First-principles data

MgCdSSe [Pmc21], (010) surface, 14.4 Å film by r²SCAN+D4 => surface energy per unit area 0.48 J m⁻²
TaFeGe (tantalum iron germanide) [Pnma, No. 62], (0 1 0)-oriented surface, 3.8 Å film by TM => electronic density of states near the Fermi level (within about 0.2 eV) 0.759 states/eV per atom, spin polarization near E_F 8.39 %, largest single-site spin moment (m_max) 1.621 Bohr magnetons
LaFeO3 (lanthanum iron oxide) [Pnma, No. 62], S on the O site (5-fold site), 1 in 24 by PBEsol => electronic density of states near the Fermi level (within about 0.4 eV) 0.526 states/eV per atom, spin polarization near E_F -65.63 %, largest single-site spin moment (m_max) 3.104 Bohr magnetons
BaAuGe (barium gold germanide), (11-20)-oriented film, about 9 Å thick (on the ordered crystal's own axes), with Ca for the outermost Ba by TM => E_vac − E_F 3.85 eV
NbHfCN [P3m1, No. 156] by HSE06 (remark: doubtful: it includes the strain energy of another functional's geometry) => formation energy from the elements -1.14 eV/atom
ferroelectric LiNbO3 [R3c], Si substituting for Li, 25% Si by r2SCAN => net μ_spin per cell 3 Bohr magnetons
Nb4C2SiGe [P-6m2, No. 187], P on the C site, 1 in 8 by PBEsol => substitution energy E_sub 0.77 eV
Cr23C6 (chromium carbide) [Fm-3m, No. 225], Mg on the Cr site (4-fold site), 1 in 23 by PBEsol => substitution energy E_sub 1.57 eV
WNb4C2N3 [P-6m2, No. 187], neutral Nb-on-W antisite defect, 40-atom cell by r2SCAN => mean outward NN displacement Δr around the defect 0.033 Å, max. displacement of host atoms 0.033 Å
MoP (molybdenum phosphide) [I41md, No. 109], (1 1 0)-oriented surface, 7.9 Å film by BEEF-vdW (remark: doubtful: it includes the strain energy of another functional's geometry) => surface energy per unit area 1.97 J m⁻²
Sn2Pb3S2Se3 (11-20) [R3m, No. 160], 8.4 Å film by PBEsol (remark: doubtful: the cells may differ in a second way, such as a distortion that only some of them made, so their differences needn't come from the stated change) => ionization potential (IP) 4.47 eV
V5B2P [I4/mcm, No. 140], neutral vanadium-on-P antisite defect, 32-atom cell by r2SCAN => electronic density of states near the Fermi level (within about 0.4 eV) 0.453 states/eV per atom